DFT results

r2SCAN with semicore states predicts that a Zn atom (bonded to 5 O at 1.94 to 2.40 Å) in glassy InGaZnO$_4$ (defect-free quenched configuration #1) (remark: such values missed their lab check; a learned potential made the glass) has a quadrupole coupling C_Q of ⁶⁷Zn of -17.3 MHz.